Compound & Symmetry & Case & Functional & Remark & Result \\
\hline
Mg$_3$FeS$_8$ & R-3 & - & PET-OMat-S (machine-learned potential) & - & shear modulus (Hill average) 45.87 GPa; Young's modulus (Hill average) 115.2 GPa; elastic constant C11 138.3 GPa; elastic constant C12 50.45 GPa; elastic constant C13 49.14 GPa; elastic constant C33 135.7 GPa \\
BiBa$_6$Na$_2$SbO$_{12}$ & R-3 & - & PBE+D3 & - & mean electron mass 0.72 m_e \\
SnBi$_2$PbO$_6$ & R3 & (10-10)-plane biaxial strain: +2% & LDA & - & lattice constant c 14.96 Å; density 9.117 g/cm³; mean distance to the nearest neighbour 2.153 Å; shortest distance from Sn to its first shell of neighbours 2.053 Å; longest distance from Sn to its first shell of neighbours 2.143 Å; strain normal to the (10-10) plane -2.522 % \\
IrCu$_5$MoW & Amm2 & - & PET-OMat-S (machine-learned potential) & without LO-TO splitting & top optical phonon 231 cm-1 \\